DFT results

We ran r2SCAN+rVV10 on RbLaTe4 (rubidium lanthanum telluride) [P4/nbm, #125] and found that its magnitude of e²qQ/h at the La site is 9.72 MHz, its highest zero-field quadrupole resonance frequency of the La nuclei is 2.08 MHz, its Vzz(Te) is 73.7 ×10²¹ V/m² and its (Vxx − Vyy)/Vzz at the Te site is 0.14.
We ran DFT (r2SCAN) on Ca2MgRh5B2 [P4/mbm] and found that its ⟨V_Bader⟩(Ca) is 11.4 Å3, its ⟨V_Bader⟩(Mg) is 5.6 Å3, its ⟨V_Bader⟩(Rh) is 20.0 Å3 and its ⟨V_Bader⟩(B) is 7.6 Å3.
When Y3Mg3AgAu2 [P-62m] is calculated with DFT (r2SCAN), the DOS at EF with SOC is 0.67 per eV per atom.
When C24H24Cl6Sb [P-1, #2] is calculated with r2SCAN+rVV10, the interband part of Im ε(ω) at a photon energy of 0.5 eV is 0.00, the interband part of Im ε(ω) at a photon energy of 0.75 eV is 0.01, the interband part of Im ε(ω) at a photon energy of 1 eV is 0.04, the interband part of Im ε(ω) at a photon energy of 1.25 eV is 0.02, the interband part of Im ε(ω) at a photon energy of 1.5 eV is 0.05 and the interband part of Im ε(ω) at a photon energy of 2 eV is 2.6.